Compound & Space group & System & Method & Formation energy with Fermi level in mid gap [eV] \\
\hline
AgGa2AsSe2 & #119 & point defect Ni_Ga, at the allowed chemical potentials that minimize its formation energy & r²SCAN+rVV10 with HSE06 band edges & 1.27 \\